Calculated properties

monoclinic Y2Sc3InAl2N8 (Pm, #6) by PET-MAD-S 1.6 (machine-learned potential) → formation energy from the elements -1.57 eV/atom
tetragonal Cd3F2Br4 (I4/mmm, #139) by PBEsol → formation energy from the elements -1.23 eV/atom